Calculated properties

melt-quenched amorphous TaHfTiOx (Ta:Hf:Ti = 83:11:6) was studied in r2SCAN+rVV10 (remark: a learned potential made the glass; this method failed its lab check; its conductivities tend to be low), where its κAF at 100 K equals 0.354 W/m·K, its κAF at 150 K equals 0.475 W/m·K, its κAF at 200 K equals 0.563 W/m·K, its κAF at 250 K equals 0.627 W/m·K, its κAF at 400 K equals 0.739 W/m·K and its κAF at 500 K equals 0.776 W/m·K.

melt-quenched amorphous Si2C3 (mass density 2.815 g cm⁻³) was studied in r2SCAN+rVV10 (remark: a learned potential made the glass; this method failed its lab check; its conductivities tend to be low), where its κAF at 600 K equals 1.61 W/m·K.

Within r2SCAN+rVV10, melt-quenched amorphous Ta0.31Ti0.31Bi0.17Te0.21Ox (remark: a learned potential made the glass; this method failed its lab check; its conductivities tend to be low) is found to have a κAF at 600 K of 0.777 W/m·K.

Within r2SCAN+rVV10, melt-quenched amorphous As–Te–Se (32 at.% As, 29 at.% Te and 39 at.% Se) (remark: a learned potential made the glass; this method failed its lab check; its conductivities tend to be low) is found to have a κAF at 100 K of 0.126 W/m·K, a κAF at 150 K of 0.132 W/m·K, a κAF at 200 K of 0.134 W/m·K, a κAF at 250 K of 0.135 W/m·K, a κAF at 400 K of 0.136 W/m·K and a κAF at 500 K of 0.137 W/m·K.

Within r2SCAN+rVV10, melt-quenched amorphous Si–N–O–H (64 at.% Si, 21 at.% N, 7 at.% O and 8 at.% H, mass density 2.140 g cm⁻³) (remark: a learned potential made the glass; this method failed its lab check; its conductivities tend to be low) is found to have a κAF at 600 K of 0.714 W/m·K.

melt-quenched amorphous Sb–Se (41 at.% Sb and 59 at.% Se) was studied in r2SCAN+rVV10 (remark: a learned potential made the glass; this method failed its lab check; its conductivities tend to be low), where its κAF at 100 K equals 0.166 W/m·K, its κAF at 150 K equals 0.178 W/m·K, its κAF at 200 K equals 0.184 W/m·K, its κAF at 250 K equals 0.187 W/m·K, its κAF at 400 K equals 0.190 W/m·K and its κAF at 500 K equals 0.190 W/m·K.

Within r2SCAN+rVV10, melt-quenched amorphous Si-Y-Al-O-N (cation ratio Si:Y:Al = 72:21:7, N/(N+O) = 0.72) (remark: a learned potential made the glass; this method failed its lab check; its conductivities tend to be low) is found to have a κAF at 600 K of 1.23 W/m·K.

Within r2SCAN+rVV10, melt-quenched amorphous Ge–As–Te (22 at.% Ge, 38 at.% As and 40 at.% Te) (remark: a learned potential made the glass; this method failed its lab check; its conductivities tend to be low) is found to have a κAF at 600 K of 0.141 W/m·K.

Within r2SCAN+rVV10, amorphous Al56Lu33Si11 oxynitride with 50% N (remark: a learned potential made the glass; this method failed its lab check; its conductivities tend to be low) is found to have a κAF at 100 K of 0.319 W/m·K, a κAF at 150 K of 0.490 W/m·K, a κAF at 200 K of 0.628 W/m·K, a κAF at 250 K of 0.731 W/m·K, a κAF at 400 K of 0.908 W/m·K and a κAF at 500 K of 0.966 W/m·K.

Within r2SCAN+rVV10, melt-quenched amorphous B–C–N (55 at.% B, 28 at.% C and 17 at.% N, mass density 2.530 g cm⁻³) (remark: a learned potential made the glass; this method failed its lab check; its conductivities tend to be low) is found to have a κAF at 100 K of 0.454 W/m·K, a κAF at 150 K of 0.848 W/m·K, a κAF at 200 K of 1.24 W/m·K, a κAF at 250 K of 1.58 W/m·K, a κAF at 400 K of 2.28 W/m·K and a κAF at 500 K of 2.54 W/m·K.

Within r2SCAN+rVV10, amorphous La54Hf46 oxynitride with 15% N (remark: a learned potential made the glass; this method failed its lab check; its conductivities tend to be low) is found to have a κAF at 100 K of 0.416 W/m·K, a κAF at 150 K of 0.549 W/m·K, a κAF at 200 K of 0.642 W/m·K, a κAF at 250 K of 0.705 W/m·K, a κAF at 400 K of 0.801 W/m·K and a κAF at 500 K of 0.828 W/m·K.

melt-quenched amorphous Ge–As–Te–Se (15 at.% Ge, 27 at.% As, 15 at.% Te and 43 at.% Se) was studied in r2SCAN+rVV10 (remark: a learned potential made the glass; this method failed its lab check; its conductivities tend to be low), where its κAF at 600 K equals 0.135 W/m·K.

Within r2SCAN+rVV10, melt-quenched amorphous Si0.55B0.23Al0.22Ox (remark: a learned potential made the glass; the cells have voids; this method failed its lab check; its conductivities tend to be low) is found to have a κAF at 100 K of 0.405 W/m·K, a κAF at 150 K of 0.562 W/m·K, a κAF at 200 K of 0.675 W/m·K, a κAF at 250 K of 0.757 W/m·K, a κAF at 400 K of 0.907 W/m·K and a κAF at 500 K of 0.961 W/m·K.

Within r2SCAN+rVV10, melt-quenched amorphous Hf0.35Ti0.34Sc0.31Ox (remark: a learned potential made the glass; this method failed its lab check; its conductivities tend to be low) is found to have a κAF at 600 K of 1.19 W/m·K.

Within r2SCAN+rVV10, melt-quenched amorphous Ge–Te–S (47 at.% Ge, 23 at.% Te and 30 at.% S) (remark: a learned potential made the glass; this method failed its lab check; its conductivities tend to be low) is found to have a κAF at 600 K of 0.192 W/m·K.

amorphous Ge29Sb12Se37S22 was studied in r2SCAN+rVV10 (remark: a learned potential made the glass; this method failed its lab check; its conductivities tend to be low), where its κAF at 100 K equals 0.149 W/m·K, its κAF at 150 K equals 0.161 W/m·K, its κAF at 200 K equals 0.166 W/m·K, its κAF at 250 K equals 0.168 W/m·K, its κAF at 400 K equals 0.171 W/m·K and its κAF at 500 K equals 0.172 W/m·K.

Within r2SCAN+rVV10, melt-quenched amorphous Ge–Sb–Te–S (20 at.% Ge, 5 at.% Sb, 27 at.% Te and 48 at.% S) (remark: a learned potential made the glass; this method failed its lab check; its conductivities tend to be low) is found to have a κAF at 100 K of 0.122 W/m·K, a κAF at 150 K of 0.131 W/m·K, a κAF at 200 K of 0.136 W/m·K, a κAF at 250 K of 0.139 W/m·K, a κAF at 400 K of 0.142 W/m·K and a κAF at 500 K of 0.143 W/m·K.

melt-quenched amorphous Ge–As–Te (35 at.% Ge, 17 at.% As and 48 at.% Te) was studied in r2SCAN+rVV10 (remark: a learned potential made the glass; this method failed its lab check; its conductivities tend to be low), where its κAF at 600 K equals 0.150 W/m·K.

melt-quenched amorphous Al-Mg-O-N (cation ratio Al:Mg = 94:6, N/(N+O) = 0.5) was studied in r2SCAN+rVV10 (remark: a learned potential made the glass; this method failed its lab check; its conductivities tend to be low), where its κAF at 600 K equals 1.85 W/m·K.

melt-quenched amorphous BNH (atomic ratio B:N:H = 46:27:27, mass density 2.363 g cm⁻³) was studied in r2SCAN+rVV10 (remark: a learned potential made the glass; the glass is under strong stress; this method failed its lab check; its conductivities tend to be low), where its κAF at 600 K equals 2.08 W/m·K.

melt-quenched amorphous Ge–Si–S (48 at.% Ge, 16 at.% Si and 36 at.% S) was studied in r2SCAN+rVV10 (remark: a learned potential made the glass; this method failed its lab check; its conductivities tend to be low), where its κAF at 100 K equals 0.238 W/m·K, its κAF at 150 K equals 0.267 W/m·K, its κAF at 200 K equals 0.280 W/m·K, its κAF at 250 K equals 0.287 W/m·K, its κAF at 400 K equals 0.296 W/m·K and its κAF at 500 K equals 0.298 W/m·K.

melt-quenched amorphous HfZrLaOx (Hf:Zr:La = 82:10:8) was studied in r2SCAN+rVV10 (remark: a learned potential made the glass; this method failed its lab check; its conductivities tend to be low), where its κAF at 600 K equals 1.00 W/m·K.

Within r2SCAN+rVV10, melt-quenched amorphous Ge–Te–Se (5 at.% Ge, 45 at.% Te and 50 at.% Se) (remark: a learned potential made the glass; this method failed its lab check; its conductivities tend to be low) is found to have a κAF at 100 K of 0.126 W/m·K, a κAF at 150 K of 0.130 W/m·K, a κAF at 200 K of 0.132 W/m·K, a κAF at 250 K of 0.133 W/m·K, a κAF at 400 K of 0.134 W/m·K and a κAF at 500 K of 0.134 W/m·K.

Within r2SCAN+rVV10, melt-quenched amorphous Sn0.35In0.26Ga0.24Si0.15Ox (remark: a learned potential made the glass; this method failed its lab check; its conductivities tend to be low) is found to have a κAF at 100 K of 0.398 W/m·K, a κAF at 150 K of 0.527 W/m·K, a κAF at 200 K of 0.615 W/m·K, a κAF at 250 K of 0.677 W/m·K, a κAF at 400 K of 0.774 W/m·K and a κAF at 500 K of 0.804 W/m·K.